DFT results

HSE06 predicts that B27-titanium monoboride has a near-Fermi-level density of states (DOS, window half-width ≈ 0.4 eV) of 0.356 states/eV per atom.
SG4 gives Cs2InBr5 (I4mm) an average volume per atom of 41.7 A^3/atom.
HSE06 gives a (100) slab of tetragonal CdGeNa2O4 (No. 82) (10.3 Å thick film) (remark: doubtful: it includes the strain energy of another functional's geometry) a surface energy σ of 0.88 J/m².
LDA gives a (11-20) slab of hexagonal Mo2NiRu3 (No. 187) (8.2 Å thick film) a near-Fermi-level density of states (DOS, window half-width ≈ 0.2 eV) of 1.179 states/eV per atom.